optB88-vdW predicts that Ru$_2$Ta (space group I4/mmm, No. 139) has a density of states within about 0.2 eV of the Fermi level of 0.884 states/eV per atom and a mean Fermi velocity of 3.961 10⁵ m/s.

TM predicts that GaZr$_2$ (space group I4/mcm, No. 140) has a density of states within about 0.2 eV of the Fermi level of 0.993 states/eV per atom.

r2SCAN-L gives RuPt2 (space group P-3m1) a density of states within about 0.2 eV of the Fermi level of 1.357 states/eV per atom and a mean Fermi velocity of 3.861 10⁵ m/s.

LDA predicts that Al$_4$YZr (space group F$\bar{4}$3m, No. 216) has a density of states within about 0.2 eV of the Fermi level of 0.352 states/eV per atom.

vdW-DF2 gives Mg2YSi2 (space group I4/mmm) a density of states within about 0.2 eV of the Fermi level of 0.421 states/eV per atom.

r2SCAN predicts that CHf$_2$N$_2$V (space group Imm2, No. 44) (remark: not the ground state; doubtful) has a density of states within about 0.2 eV of the Fermi level of 0.486 states/eV per atom, a Drude plasma energy (mean over directions) of 4.589 eV and a resistivity times mean free path, ρλ (mean over directions) of 10.62 10⁻¹⁶ Ω m².

r2SCAN+D3(BJ) gives AlCuPdRh (space group F$\bar{4}$3m, No. 216) (+2% biaxial strain in the (111) plane) a density of states within about 0.2 eV of the Fermi level of 0.255 states/eV per atom, a mean Fermi velocity of 6.771 10⁵ m/s, an energy relative to the unstrained cell of 12.36 meV/atom and a mean in-plane stress, positive in tension of 7.363 GPa.

AM05 gives hexagonal Si$_2$Y (+1.2% uniaxial strain along [1-100]) a density of states within about 0.2 eV of the Fermi level of 0.566 states/eV per atom and a mean Fermi velocity of 6.936 10⁵ m/s.

LDA predicts that Au2AgGa (space group I4/mmm) has a density of states within about 0.2 eV of the Fermi level of 0.355 states/eV per atom and a mean Fermi velocity of 9.831 10⁵ m/s.

r2SCAN predicts that AgPdZn$_3$ (space group C2/c, No. 15) (at 5 GPa) has a density of states within about 0.2 eV of the Fermi level of 0.263 states/eV per atom.

r2SCAN gives CuHfPSi (space group P4/nmm, No. 129) a density of states within about 0.2 eV of the Fermi level of 0.156 states/eV per atom.

SOGGA predicts that AlCuTa (space group Imma, No. 74) has a density of states within about 0.2 eV of the Fermi level of 0.516 states/eV per atom.

r2SCAN+D3(BJ)-ATM predicts that Mo$_5$Ta (space group Cmmm, No. 65) (at 10 GPa) has a density of states within about 0.2 eV of the Fermi level of 0.460 states/eV per atom.

WC predicts that MgHf2C (space group R-3m) has a density of states within about 0.2 eV of the Fermi level of 0.453 states/eV per atom and a mean Fermi velocity of 3.673 10⁵ m/s.

LDA gives CoCuIn$_3$ (space group P3m1, No. 156) (+2% biaxial strain in the (11-20) plane) a density of states within about 0.2 eV of the Fermi level of 0.395 states/eV per atom.

r2SCAN+rVV10 predicts that Ga2SeTe2 (space group R-3m) (on the lattice of Sb2SeTe2) has a density of states within about 0.2 eV of the Fermi level of 0.477 states/eV per atom.